Computed values

| Crystal | Space group | Case | Theory | Theoretical energy gap [eV] |
|---|---|---|---|---|
| Ag2O3 | Fdd2 | spin-unpolarized | DFT-HSE06 | 1.95 |